DFT results

LAK on r²SCAN geometries gives an O atom (bonded to 3 In and 1 Zn; to 3 In without the defect; 2.92 Å from the defect) at interstitial H (charge -1; as a hydroxyl; nearest metals Ga at 2.4 Å, In at 2.6 Å, Zn at 2.7 Å, In at 2.7 Å and In at 2.9 Å) in In-Ga-Zn oxide (amorphous, 3:1:2 metal atomic ratio) (remark: such values missed their lab check; a learned potential made the glass; metals trap two of the electrons, and in HSE06 such forms are almost never as stable as charge +1; includes a lasting rearrangement of the glass) a ¹⁷O QCC (C_Q) of 2.45 MHz.

r²SCAN+rVV10 predicts that a Si atom (bonded to 2 C and 2 Cl) of intact adsorbed SiMe2Cl2 on Ru(0001) with a quarter monolayer of atomic oxygen adsorbed at hcp hollows in a (2×2) arrangement (adsorbed at an areal density of 0.99/nm²) (remark: at best metastable, as a reacted form is lower) has an internuclear distance of the silicon-carbon bond of 1.84 Å, a shortest Si–Cl bond length of 2.06 Å, a longest Si–Cl bond of 2.13 Å and a height above the topmost non-hydrogen atom of the adsorbate-free surface of 2.8 Å.

r²SCAN-D4/SMD//B3LYP-D4 predicts that the aqueous cleavage of the Si-O bond of Si(OH)2-O in the ring Si(OH)2O(SiH2O)4 (a cluster model of SiO2) by water (helped by H3PO4) (explicit solvation by 3 further H2O, 1 mol dm⁻³ etchant, by an associative mechanism) (remark: this method missed its lab check) has a Gibbs free energy of the reactant complex relative to the separated reactants at 25 °C of 4.9 kJ/mol, a relative Gibbs energy of TS1 (Si-O formation, 25 °C, separated reactants taken as zero) of 55.8 kJ/mol, a Gibbs free energy of the first intermediate (adduct) relative to the separated reactants at 25 °C of 44.9 kJ/mol, a relative Gibbs energy of the adduct INT2 (25 °C, separated reactants as zero) of 78.3 kJ/mol, a Gibbs free energy of TS3 (Si-O bond cleavage and H transfer) relative to the separated reactants at 25 °C of 82.2 kJ/mol and a G_rel of the product complex (25 °C, reference: infinitely separated reactants) of 23.3 kJ/mol.

ωB97M-V//ωB97X-D3(BJ) predicts that cleavage of free TaCl₅(OH₂)⁺ into TaCl₄(OH₂) and Cl with the charge retained on the Cl fragment (remark: not checked against measurements) has a reaction energy for dissociation at 0 K of 6.71 eV.

CCSD(T)//PBE0-D3(BJ) gives the gas-phase reaction Pb(NEt2)2 → Pb(NHEt)(NEt2) + C2H4 (remark: not checked against measurements) a one-step activation enthalpy at 298 K of 233.9 kJ/mol.

r²SCAN+rVV10 predicts that GeH₄ on bare, buckled-dimer Si₀.₅Ge₀.₅(100) with p(2×2) periodicity (not dissociated, surface concentration 0.82E14 cm-2) (remark: this method missed its lab check; one random arrangement of the alloy) has an adsorption energy, negative when adsorption is favourable of -0.49 eV.

rev-vdW-DF2 predicts that solid Cu(C13H25N2)(C8H18Si2) (C13H25N2 has SMILES CC(=CC(C)=NCC(C)C)[N-]CC(C)C, C8H18Si2 has SMILES C[Si](C)(C)C#C[Si](C)(C)C) (P-1 phase, molecular solid, 2 formula units in each primitive cell) (remark: this method missed its lab check on differences between like compounds) has a ZPE(gas) − ZPE(crystal) of -3.6 kJ/mol.

DFT (r2SCAN) gives an interstitial tantalum atom (Taᵢ) in wurtzite aluminium nitride a Bader charge on Ta for defect charge state q = +5 of 2.51 e, a Bader charge on Ta for defect charge state q = +3 of 1.60 e, a Bader charge on Ta for defect charge state q = 0 of -0.03 e and a Bader charge on Ta for defect charge state q = -1 of 0.14 e.

transition-state theory on rev-vdW-DF2//r²SCAN+rVV10 predicts that the reaction O-[C5H10F3Si]* + Ru(EtCp)2 → O-Ru(EtCp)* + [C5H10F3Si]EtCp (Ru(EtCp)2 = bis(ethylcyclopentadienyl)ruthenium) at a full inhibitor layer of (dimethylamino)dimethyl(3,3,3-trifluoropropyl)silane (bound by SiMe2(C2H4CF3)(NMe2) + H* → SiC5H10F3* + C2H7N; 0.7 per nm²) on methylated a-SiO₂ (SiOCH model) with 2.8 Si-CH₃ and 1.4 OH per nm² (cell footprint 1.45 nm², gas pressure set to 10 Pa) (remark: not checked against measurements; a higher saddle may lie on the way; from a constrained structure, not a true saddle; one patch of a glass that a learned potential made; the slab may have a lower form; with estimated vibrations) has a log10 k_fwd (k_fwd in s⁻¹, adsorbed reactant) at 250 °C of -18.7.

PBE0-D3(BJ)//ωB97X-D3(BJ) gives the dissociation of gaseous Ir(CO)₃ into Ir(CO)₂ and CO (remark: not checked against measurements) a bond dissociation energy D_0 of 1.63 eV.

harmonic transition-state theory on r²SCAN+rVV10//rev-vdW-DF2 predicts that the reaction IrO(chd)* → IrO* + chd* on Ir(111) (chd: 1,3-cyclohexadiene) (remark: the same calculation in rev-vdW-DF2 missed its lab check on barriers) has a log10(k_1/s⁻¹), forward step, T = 200 °C of -4.3, a log10(k_1/s⁻¹), forward step, T = 300 °C of -1.4, a log10(k_1/s⁻¹), forward step, T = 400 °C of 0.6 and a lg(k_rev/s⁻¹) at 300 °C, site-normalised, unit coverages of -6.8.

harmonic transition-state theory on rev-vdW-DF2 gives amidine formation on Cu(111) via Me-amd(ad) + H₂O₂(ad) → HMe-amd(ad) + OOH(ad) (HMe-amd: N,N'-dimethylacetamidine, Me-amd: N,N'-dimethylacetamidinate) (remark: this method missed its lab check on barriers) a lg(k_rev/s⁻¹) at 300 °C, site-normalised, unit coverages of 11.9.